Computed values

Compound & Space group & System & Functional & Energy of the first S K-edge peak below the conduction band minimum (BSE) [eV] & Linear dichroism in S K-edge XAS [Mb] \\
\hline
cubic (SF₃)(BF₄) & P2₁3, #198 & element: S & BSE on r2SCAN & 8.3 & 0.00 \\